DFT results

According to DFT-r2SCAN, MgTi₄C₃N₂ [R3̄m] has a ρph(300 K) along the best-conducting direction (r2SCAN) of 14.24 μΩ·cm, a maximum-to-minimum directional resistivity ratio from the r²SCAN functional of 7.74, a Ziman resistivity ρe-ph at T = 77 K (r²SCAN) of 0.83 μΩ·cm, a r2SCAN relative temperature coefficient of the electron-phonon resistivity, d(ln ρ)/dT, at 300 K of 0.524 % per K, a Drude mean free time of electrons at 300 K from the r2SCAN functional of 20.2 fs and a Drude plasma frequency calculated with r2SCAN of 3.47 eV.
At the DFT-r2SCAN level, W₂ReRh₃ [P2/c] shows a ρph(300 K) along the best-conducting direction (r2SCAN) of 12.45 μΩ·cm, a maximum-to-minimum directional resistivity ratio from the r²SCAN functional of 1.28, a Ziman resistivity ρe-ph at T = 77 K (r²SCAN) of 2.02 μΩ·cm, a r2SCAN relative temperature coefficient of the electron-phonon resistivity, d(ln ρ)/dT, at 300 K of 0.365 % per K, a Drude mean free time of electrons at 300 K from the r2SCAN functional of 12.1 fs and a Drude plasma frequency calculated with r2SCAN of 5.34 eV.
According to DFT-r2SCAN, HfZrC [F-43m] has a ρph(300 K) along the best-conducting direction (r2SCAN) of 23.58 μΩ·cm, a maximum-to-minimum directional resistivity ratio from the r²SCAN functional of 1.00, a Ziman resistivity ρe-ph at T = 77 K (r²SCAN) of 2.97 μΩ·cm, a r2SCAN relative temperature coefficient of the electron-phonon resistivity, d(ln ρ)/dT, at 300 K of 0.409 % per K, a Drude mean free time of electrons at 300 K from the r2SCAN functional of 24.0 fs and a Drude plasma frequency calculated with r2SCAN of 2.94 eV.
At the DFT-r2SCAN level, ZrNb2C2 [Immm] shows a ρph(300 K) along the best-conducting direction (r2SCAN) of 11.98 μΩ·cm, a maximum-to-minimum directional resistivity ratio from the r²SCAN functional of 3.65, a Ziman resistivity ρe-ph at T = 77 K (r²SCAN) of 1.69 μΩ·cm, a r2SCAN relative temperature coefficient of the electron-phonon resistivity, d(ln ρ)/dT, at 300 K of 0.443 % per K, a Drude mean free time of electrons at 300 K from the r2SCAN functional of 16.5 fs and a Drude plasma frequency calculated with r2SCAN of 4.10 eV.